Computed values

| crystal | space group | case | theory | result |
|---|---|---|---|---|
| modified-fluorite RuO2 | - | - | r²SCAN | density of states within about 0.4 eV of the Fermi level 0.509 states/eV per atom |
| IrNb3 | Pm-3n, #223 | As-on-Ir substitution (AsIr), substituted fraction x = 1/8 | r²SCAN+SOC | density of states within about 0.4 eV of the Fermi level 0.690 states/eV per atom |
| In11SnSe12 | Cm | - | LDA | density of states within about 0.4 eV of the Fermi level 0.184 states/eV per atom |
| Fe2UB6 | Immm, #71 | neutral missing Fe atom (VFe), 27-atom supercell | GGA-PBEsol | density of states within about 0.4 eV of the Fermi level 0.745 states/eV per atom; net spin moment of the cell 0.000 μB; largest spin moment on one atom 0.000 μB |
| Rh3Ca2P | R-3m, #166 | neutral antisite Rh on the Ca sublattice (RhCa), 24-atom supercell | vdW-DF-C09 | density of states within about 0.4 eV of the Fermi level 0.712 states/eV per atom |
| Heusler AlCo2Ti | - | Mn-on-Ti substitution (MnTi), substituted fraction x = 1/8 | r²SCAN | density of states within about 0.4 eV of the Fermi level 0.348 states/eV per atom; spin polarisation near the Fermi level 80.52 %; net spin moment of the cell 11 μB; largest spin moment on one atom 3.243 μB |
| Pd12Mo | Im-3, #204 | neutral missing Pd atom (VPd), 26-atom supercell | BEEF-vdW | density of states within about 0.4 eV of the Fermi level 1.187 states/eV per atom |
| Al13Ba7 | P-3m1, #164 | Hg-on-Al substitution (HgAl) (11-fold site), substituted fraction x = 1/26 | GGA-PBEsol | density of states within about 0.4 eV of the Fermi level 0.495 states/eV per atom |
| ZnCuHf | P31m, #157 | Mg-on-Zn substitution (MgZn), substituted fraction x = 1/9 | SCAN+rVV10 | density of states within about 0.4 eV of the Fermi level 0.574 states/eV per atom |
| Ru2Ca2O7 | Fd-3m, #227 | Mg-on-Ca substitution (MgCa), substituted fraction x = 1/8 | GGA-PBEsol | density of states within about 0.4 eV of the Fermi level 0.579 states/eV per atom |
| TaSn2PtSe8 | P3m1 | S substituting for Se (site 5 of 8), 1 in 32 | LDA | density of states within about 0.4 eV of the Fermi level 0.234 states/eV per atom |
| SrCaPtAl | R3m | Au substituting for Pt, 25% Au | r²SCAN | density of states within about 0.4 eV of the Fermi level 0.759 states/eV per atom |
| Ru | - | - | r²SCAN+D3(BJ) | density of states within about 0.4 eV of the Fermi level 0.764 states/eV per atom |
| Zr3AlC2 MAX phase | P63/mmc | Ge substituting for C, 25% Ge | LDA | density of states within about 0.4 eV of the Fermi level 0.453 states/eV per atom |
| Co3Si | P63/mmc, #194 | - | LDA | density of states within about 0.4 eV of the Fermi level 1.404 states/eV per atom |
| URuSn | P31m | neutral Sn vacancy, 27-atom cell | r²SCAN | density of states within about 0.4 eV of the Fermi level 1.036 states/eV per atom; spin polarisation near the Fermi level 42.17 %; net spin moment of the cell 16.07 μB; largest spin moment on one atom 2.194 μB |